formula & space group & case & method & remark & result \\
\hline
CdBAsO5 & #152 & - & hybrid DFT (HSE06) & - & calculated smallest direct gap 3.581 eV \\
MoRu6Co3 & P3m1 & +3% biaxial strain in the (10-10) plane & SevenNet-l3i5 (machine-learned potential) & - & volume 13.8 Å³/atom \\
Ca2SrTe3 & #164 & - & PET-OMat-S (machine-learned potential) & - & lowest optical phonon at the zone centre (negative if imaginary) 63.89 cm⁻¹ \\
LiInC & P63/mmc & - & GW (G0W0@PBE) & - & calculated band gap 0.63 eV \\
GaInRb2As2O & #8 & at 3 GPa & DFT (r2SCAN) & - & volume 24.1 Å³/atom \\
WPbCu6Te8 & #216 & - & PET-OMAD-S (machine-learned potential) & - & volume 26.7 Å³/atom \\
AgErSi & #189 & - & DFT (PBEsol) & - & density of states within about 0.2 eV of the Fermi level 2.519 states/eV per atom; spin polarisation near the Fermi level -86.20 %; largest spin moment on one atom 2.570 μB \\
ordered HgSe0.75Te0.25 & #160 & -1% biaxial strain in the (0001) plane & DFT (r2SCAN) & - & energy relative to the unstrained cell 1.571 meV/atom; mean in-plane stress, positive in tension -0.794 GPa \\
CoIr2Mo & #40 & +3% uniaxial strain along [100], other dimensions held & DFT (PBEsol) & - & density of states within about 0.2 eV of the Fermi level 0.750 states/eV per atom; spin polarisation near the Fermi level 5.08 %; largest spin moment on one atom 0.634 μB; energy relative to the unstrained cell 20.77 meV/atom; uniaxial stress, positive in tension 16.00 GPa \\
ordered RbMo0.5W0.5Cl6 & #166 & +4.5% biaxial strain in the (0001) plane & DFT (PBEsol) & - & magnetic moment 0.12 μB/atom \\
Ni4PtFeMn4 & #99 & - & AM05 & doubtful: it includes the strain energy of another functional's geometry & formation energy 0.03 eV/atom \\
WTi2Ge2 & #127 & - & PET-OMat-S (machine-learned potential) & - & elastic constant C44 105.6 GPa; Poisson's ratio (Hill average) 0.264; longitudinal speed of sound in a polycrystal 5.660 km/s; transverse speed of sound in a polycrystal 3.206 km/s; elastic Debye temperature 423.7 K \\